{"formula": "In3Sn2Bi", "sg": "P21/m", "xc": "DFT (r2SCAN)", "CIE L*": 92, "CIELAB a* (+ red, − green)": 0.00, "CIELAB yellow-blue coordinate b*": -2, "CIELAB chroma C*": 2}
{"formula": "Zn₃Mg₃La", "sg": "P6₃/m", "xc": "DFT (r2SCAN)", "CIE L*": 88, "CIELAB a* (+ red, − green)": 1, "CIELAB yellow-blue coordinate b*": -1, "CIELAB chroma C*": 1}
{"formula": "ZnAuAc", "sg": "P6₃/mmc", "xc": "DFT (r2SCAN)", "CIE L*": 88, "CIELAB a* (+ red, − green)": -3, "CIELAB yellow-blue coordinate b*": 16, "CIELAB chroma C*": 16}
{"formula": "Sr2Mg3Au6", "sg": "R-3c", "xc": "DFT (r2SCAN)", "CIE L*": 85, "CIELAB a* (+ red, − green)": -1, "CIELAB yellow-blue coordinate b*": 1, "CIELAB chroma C*": 1}
{"formula": "TiLaN₂", "sg": "P4/nmm", "xc": "DFT (r2SCAN)", "CIE L*": 53, "CIELAB a* (+ red, − green)": 36, "CIELAB yellow-blue coordinate b*": -1, "CIELAB chroma C*": 36}
{"formula": "Pd₃SrB", "sg": "Pm3̄m", "xc": "DFT (r2SCAN)", "CIE L*": 81, "CIELAB a* (+ red, − green)": -10, "CIELAB yellow-blue coordinate b*": 11, "CIELAB chroma C*": 15}
{"formula": "Ga₄Ir₄Mg₃", "sg": "Immm", "xc": "DFT (r2SCAN)", "CIE L*": 80, "CIELAB a* (+ red, − green)": -1, "CIELAB yellow-blue coordinate b*": 2, "CIELAB chroma C*": 2}
{"formula": "Ga₅Rh₆Y", "sg": "Cmmm", "xc": "DFT (r2SCAN)", "CIE L*": 74, "CIELAB a* (+ red, − green)": -1, "CIELAB yellow-blue coordinate b*": -1, "CIELAB chroma C*": 1}